DFT results

Fe2P2O7 [C2/m], (010) surface, 11.9 Å film by r2SCAN+rVV10 (remark: doubtful: the cells may differ in a second way, such as a distortion that only some of them made, so their differences needn't come from the stated change) -> ionisation energy 4.07 eV
Fe₂CoNi₄ [R3m, rhombohedral] by r2SCAN -> total magnetic moment per atom 1.46 μB per atom